First-principles data

Q: What does r2SCAN give for Pd13Ge2 (space group P-1)?
A: The shear modulus is 33 GPa and the Young's modulus is 94 GPa.

Task: estimate the r2SCAN with the RPA's correction result for a neutral V_O center in orthorhombic TaO(AsO4) (space group Cmc2_1, No. 36).
Answer: energy of a vacancy of O with the RPA's correction 2.45 eV

Task: estimate the HSEsol result for Ba4SrH4(CN2)3 (space group R-3m).
Answer: energy of formation -0.77 eV/atom

Task: estimate the r2SCAN result for a (110)-oriented orthorhombic Hf3Sn7O20 surface (space group Cmmm, No. 65).
Answer: surface energy 1.47 J/m2

Task: estimate the r2SCAN result for monoclinic TiTaVCo3Ge2Bi (space group Cm, No. 8).
Answer: volume 15.6 Å³/atom

Q: What does RPBE give for a (10-10)-oriented theta-TaN surface (remark: on the Ta side of (10−10), nearest to Ta)?
A: The barrier to splitting gaseous N2 in RPBE is 0.17 eV.

Q: What does r2SCAN give for tetragonal VSbO5 (space group P4_12_12, No. 92)?
A: The net moment is 0.00 μB/atom.

Q: What does r2SCAN+rVV10 give for monoclinic Al16O23 (space group C2, No. 5)?
A: The net moment is 0.00 μB/atom.